First-principles data

GGA-PBE run on tungsten molybdenum oxide (W2MoO9) (Cmmm, No. 65), +2% [100] uniaxial strain, lateral dimensions fixed finished: mean nearest-neighbor separation = 1.923 Å, d_min(Mo–first shell) = 1.915 Å, first-shell Mo bond distance (max.) = 1.921 Å
GGA-PBE run on Al2SeS (Pmn21, No. 31), +1.6% [100] uniaxial strain, lateral dimensions fixed finished: mean nearest-neighbor separation = 2.395 Å, d_min(Se–first shell) = 2.460 Å, first-shell Se bond distance (max.) = 2.468 Å
GGA-PBEsol run on magnesium zinc oxide (MgZn2O3) (P3m1, No. 156), (0001)-plane biaxial strain: -3%, cell clamped out of plane finished: mean nearest-neighbor separation = 1.930 Å, d_min(Zn–first shell) = 1.933 Å, first-shell Zn bond distance (max.) = 1.942 Å
PBE+D3(BJ) run on ScB3N4 (Pmm2), on the lattice of AlB3N4 finished: mean nearest-neighbor separation = 1.491 Å, ⟨d⟩ from the Sc site to its 3 NNs = 1.756 Å
GGA-PBE run on AuAsO2 (R-3m, No. 166), constrained to the AuSbO2 lattice finished: mean nearest-neighbor separation = 2.146 Å, ⟨d⟩ from the As site to its 6 NNs = 2.328 Å
GGA-PBEsol run on SnSi5C6 (Pm, No. 6), (001)-plane biaxial strain: +1.5%, cell clamped out of plane finished: mean nearest-neighbor separation = 1.910 Å, d_min(C–first shell) = 1.852 Å, first-shell C bond distance (max.) = 2.145 Å
GGA-PBE run on Ru-Cu-Al compound RuCuAl2 (P4/mmm, No. 123), (100)-plane biaxial strain: -3%, cell clamped out of plane finished: mean nearest-neighbor separation = 2.541 Å, d_min(Al–first shell) = 2.533 Å, first-shell Al bond distance (max.) = 3.069 Å
GGA-PBEsol run on lithium niobium bismuth oxide (Li2NbBiO6) (R3, No. 146), (0001)-plane biaxial strain: -3%, cell clamped out of plane finished: mean nearest-neighbor separation = 1.985 Å, d_min(Nb–first shell) = 1.885 Å, first-shell Nb bond distance (max.) = 2.119 Å
GGA-PBE run on AlTaS2Se2, sheet finished: mean nearest-neighbor separation = 2.469 Å, thickness excluding van der Waals radii = 3.033 Å, unit-cell edge length a = 3.480 Å, lattice parameter b = 6.241 Å, ⟨d⟩ from the Al site to its 5 NNs = 2.483 Å
GGA-PBEsol run on Bi3SbTe6, freestanding sheet, under an in-plane biaxial strain of +3% finished: mean nearest-neighbor separation = 3.063 Å, thickness excluding van der Waals radii = 7.242 Å, d_min(Bi–first shell) = 3.046 Å, first-shell Bi bond distance (max.) = 3.262 Å
GGA-PBE run on WSTe, sheet, -0.5% biaxial strain in its plane finished: mean nearest-neighbor separation = 2.535 Å, thickness excluding van der Waals radii = 3.406 Å, d_min(W–first shell) = 2.440 Å, first-shell W bond distance (max.) = 2.725 Å
GGA-PBEsol run on Si2CGe (Cm), +2.4% shear strain between [010] and [001] finished: mean nearest-neighbor separation = 2.024 Å, d_min(C–first shell) = 1.904 Å, first-shell C bond distance (max.) = 1.999 Å
GGA-PBE run on NbZr2SiO8 (P-4m2, No. 115), constrained to the NbZr2TiO8 lattice finished: mean nearest-neighbor separation = 1.998 Å, ⟨d⟩ from the Si site to its 4 NNs = 1.953 Å
rev-vdW-DF2 run on lead sulphide (Cmcm, No. 63), constrained to the SnS lattice finished: mean nearest-neighbor separation = 2.707 Å, ⟨d⟩ from the Pb site to its 5 NNs = 2.863 Å
GGA-PBE run on Ir-Co-Ni compound IrCo2Ni (Pmmm, No. 47), +1.2% shear, axes [010] and [001] (remark: not the ground state) finished: mean nearest-neighbor separation = 2.499 Å, d_min(Ni–first shell) = 2.523 Å, first-shell Ni bond distance (max.) = 2.584 Å
r²SCAN run on tantalum zirconium niobium nitride (Ta3Zr2NbN3) (Cm, No. 8), (001)-plane biaxial strain: +1.5%, cell clamped out of plane finished: mean nearest-neighbor separation = 2.194 Å, d_min(Nb–first shell) = 2.226 Å, first-shell Nb bond distance (max.) = 2.232 Å
GGA-PBEsol run on mercury cadmium sulfide (HgCdS2) (P63mc, No. 186), +2.25% shear, axes [0001] and [11-20] finished: mean nearest-neighbor separation = 2.533 Å, d_min(S–first shell) = 2.527 Å, first-shell S bond distance (max.) = 2.550 Å
GGA-PBE run on GaScO3 (C2/m), on the lattice of GaAlO3 finished: mean nearest-neighbor separation = 1.835 Å, ⟨d⟩ from the Sc site to its 6 NNs = 2.030 Å
GGA-PBE run on Mn3Pd3AsP2 (P-62m), on the lattice of Mn3Ni3AsP2 finished: mean nearest-neighbor separation = 2.289 Å, ⟨d⟩ from the Pd site to its 12 NNs = 2.587 Å
GGA-PBE run on barium strontium zirconium oxide (BaSrZr2O6) (P4/mmm, No. 123), (110)-plane biaxial strain: -2.4%, cell clamped out of plane finished: mean nearest-neighbor separation = 2.225 Å, d_min(Ba–first shell) = 2.902 Å, first-shell Ba bond distance (max.) = 2.974 Å
rev-vdW-DF2 run on hexagonal GST147, +4.5% shear, axes [11-20] and [0001] finished: mean nearest-neighbor separation = 3.008 Å, d_min(Sb–first shell) = 3.002 Å, first-shell Sb bond distance (max.) = 3.198 Å
GGA-PBE run on WTiO4 (Pmn21), +3.6% shear strain between [010] and [001] finished: mean nearest-neighbor separation = 1.945 Å, d_min(O–first shell) = 1.890 Å, first-shell O bond distance (max.) = 2.198 Å
r²SCAN run on In6AsSb5 (P3m1, No. 156), (0001)-plane biaxial strain: +3%, cell clamped out of plane finished: mean nearest-neighbor separation = 2.835 Å, d_min(Sb–first shell) = 2.867 Å, first-shell Sb bond distance (max.) = 2.885 Å
LDA run on Ga4P3As (P-4m2), -2.4% biaxial strain in the (001) plane, other dimensions held finished: mean nearest-neighbor separation = 2.314 Å, d_min(Ga–first shell) = 2.306 Å, first-shell Ga bond distance (max.) = 2.367 Å
GGA-PBE run on Ag-Zn-Sn compound Ag3Zn3Sn2 (Pmm2, No. 25), +1.12% shear, axes [010] and [001] finished: mean nearest-neighbor separation = 2.832 Å, d_min(Ag–first shell) = 2.744 Å, first-shell Ag bond distance (max.) = 3.346 Å
GGA-PBE run on CoNiGe2 (Pmn21), on the lattice of CoNiSi2 finished: mean nearest-neighbor separation = 2.271 Å, ⟨d⟩ from the Ge site to its 8 NNs = 2.419 Å
GGA-PBE run on Au5Zn8 (I-43m), on the lattice of Cu5Zn8 finished: mean nearest-neighbor separation = 2.515 Å, average distance from the Au site to the atoms in its nearest-neighbour shell = 2.692 Å
GGA-PBE run on GeAs2S2Te2 (Imm2, No. 44), constrained to the GeSb2S2Te2 lattice finished: mean nearest-neighbor separation = 2.461 Å, average distance from the As site to the atoms in its nearest-neighbour shell = 2.888 Å
GGA-PBEsol run on AlGeN2 (P63/mmc), on the lattice of GaGeN2 finished: mean nearest-neighbor separation = 1.873 Å, ⟨d⟩ from the Al site to its 6 NNs = 2.057 Å
GGA-PBE run on SiGe5N8 (Pm), +3% biaxial strain in the (001) plane, other dimensions held finished: mean nearest-neighbor separation = 1.859 Å, d_min(Ge–first shell) = 1.871 Å, first-shell Ge bond distance (max.) = 1.929 Å
rev-vdW-DF2 run on Ti2SSe2Te (P3m1, No. 156), (0001)-plane biaxial strain: +3%, cell clamped out of plane finished: mean nearest-neighbor separation = 2.589 Å, d_min(Te–first shell) = 2.826 Å, first-shell Te bond distance (max.) = 2.826 Å
GGA-PBEsol run on Cs3Cl2Br (Immm, No. 71), -3.6% [100] uniaxial strain, lateral dimensions fixed finished: mean nearest-neighbor separation = 3.406 Å, d_min(Br–first shell) = 3.508 Å, first-shell Br bond distance (max.) = 3.515 Å